Calculated properties

crystal & space group & case & method & result \\
\hline
TiCoNiAl3 & #139 & - & LDA & net spin moment 0.00 Bohr magnetons per atom \\
orthorhombic SiS2 & Ibam & -1.5% uniaxial strain along [100] & DD-RSH-CAM & calculated bandgap energy 5.00 eV \\